First-principles data

* Ni3K2F8 [C2/m]: r2SCAN+U E_f -2.5 eV atom⁻¹
* Ir2YLaB2N2 [P4mm]: DFT (r2SCAN) wavelength at the reflectance minimum 520 nm, dip reflectance 30 %
* IrCuCa2O6 [P-1]: r2SCAN+U per-atom electron population of the occupied Cu(3d) states 9.2, centre of gravity of the occupied Cu 3d states with respect to the top of the valence band -3.94 eV, per-atom electron population of the occupied Ir(5d) states 6.1, centre of gravity of the occupied Ir 5d states with respect to the top of the valence band -5.27 eV, per-atom electron population of the occupied O(2p) states 5.1, centre of gravity of the occupied O 2p states with respect to the top of the valence band -3.14 eV
* MnAmTeO6 [C2/c]: r2SCAN+U dNN(Te–O) 1.91 Å, dNN(Mn–O) 1.94 Å, dNN(Am–O) 2.30 Å
* Fe5NbTi2B2 [P4/mbm]: DFT (r2SCAN) dNN(Fe–B) 2.04 Å, dNN(Nb–Fe) 2.48 Å, dNN(Ti–B) 2.52 Å
* C4H4CdN10 [Pbcn]: r2SCAN+rVV10 shifted to the HSE06 gap theoretical onset–gap separation (E_onset − E_gap) 0.01 eV, threshold energy for direct absorption of 10 per micrometer 1.95 eV, absorption coefficient at 589 nm from direct transitions 75 per μm, ideal solar cell efficiency η (thickness L = 0.5 μm, direct absorption) 27.2 %
* BiPdBa [P63/mmc]: r2SCAN+rVV10 cell volume per atom 31 Å³/atom
* HfCe2K3Se6 [C2/m]: r2SCAN+rVV10 cell volume per atom 29 Å³/atom
* NiAgAs2 [P-3m1]: DFT (r2SCAN) 3d-projected local density of states at the Fermi level per eV per nickel atom 0.34, 4d-projected local density of states at the Fermi level per eV per silver atom 0.067, 4s-projected local density of states at the Fermi level per eV per arsenic atom 0.045, 4p-projected local density of states at the Fermi level per eV per arsenic atom 0.34
* C8H5NOS2 [Pna21]: r2SCAN+rVV10 per-atom electron population of the occupied C(2p) states 2.7, centre of gravity of the occupied C 2p states with respect to the top of the valence band -5.21 eV, per-atom electron population of the occupied H(1s) states 0.7, centre of gravity of the occupied H 1s states with respect to the top of the valence band -6.22 eV, per-atom electron population of the occupied O(2p) states 4.6, centre of gravity of the occupied O 2p states with respect to the top of the valence band -3.98 eV
* AlPt5Ti [P4/mmm]: DFT (r2SCAN) interband part of Im ε(ω) at a photon energy of 0.5 eV 8.3, interband part of Im ε(ω) at a photon energy of 0.75 eV 9.6, interband part of Im ε(ω) at a photon energy of 1 eV 17, interband part of Im ε(ω) at a photon energy of 1.25 eV 28, interband part of Im ε(ω) at a photon energy of 1.5 eV 33, interband part of Im ε(ω) at a photon energy of 2 eV 47
* Sn2Zn2YbBa [P-3m1]: DFT (r2SCAN) bare Drude plasma energy 2.88 eV, lowest bare plasma energy over all polarisations 1.80 eV, lowest plasmon excitation energy 11.32 eV, solar energy absorption of an opaque layer 51 %, visible light transmittance of a 10 nm film 21 %, width of the energy range where the principal components of Re ε differ in sign 0.00 eV
* MnYbF6 [P-1]: r2SCAN+U E_f -3.4 eV atom⁻¹
* U3CdTl4O12 [Im-3m]: DFT (r2SCAN) energy separation between the two highest valence bands 0.00 eV
* BaIn2Ga4 [Immm]: DFT (r2SCAN) 5d-projected local density of states at the Fermi level per eV per barium atom 0.66, 5s-projected local density of states at the Fermi level per eV per indium atom 0.080, 5p-projected local density of states at the Fermi level per eV per indium atom 0.27, 4s-projected local density of states at the Fermi level per eV per gallium atom 0.043, 4p-projected local density of states at the Fermi level per eV per gallium atom 0.26
* HfNb2Al [P21/m]: DFT (r2SCAN) interband part of Im ε(ω) at a photon energy of 0.5 eV 76, interband part of Im ε(ω) at a photon energy of 0.75 eV 60, interband part of Im ε(ω) at a photon energy of 1 eV 39, interband part of Im ε(ω) at a photon energy of 1.25 eV 33, interband part of Im ε(ω) at a photon energy of 1.5 eV 30, interband part of Im ε(ω) at a photon energy of 2 eV 23